First-principles data

The reaction O-H* + HfCp2Cl2 → O-Hf(C5H5)2Cl* + HCl (HfCp2Cl2 = dichlorobis(cyclopentadienyl)hafnium) at a full inhibitor layer of acetic acid (bound by AcOH + OH* → C2H3O2* + H2O; 3.4 per nm²), less one molecule per cell, on a-SiO$_2$ slab with 4.1 surface OH per nm² (1.45 nm² surface unit cell, gas-phase pressure of 10 Pa) was studied in transition-state theory on HSE06-D3(BJ)//r2SCAN+rVV10 (remark: not checked against measurements; an unconfirmed saddle; one patch of a glass that a learned potential made; the slab has a lower form; with estimated vibrations), where its Arrhenius activation energy referenced to the adsorbed state at 250 °C equals 1.00 eV, its log k (base 10, k in s⁻¹) for the surface reaction from the adsorbed state at 250 °C equals 1.8, its log10 of the reverse rate constant in s⁻¹ at 250 °C equals 12.4 and its log10 of the reaction probability per surface collision at 250 °C equals -6.5.